Computed values

atomic N adsorbed on bare cubic TaN(100), distorted, 0.65 adsorbates per nm² / RPBE (remark: the thin slab distorts; the surface is metastable, as it has a lower form; a bond of the surface opens) / shortest N(adsorbate)-Ta(surface) bond length 1.73 Å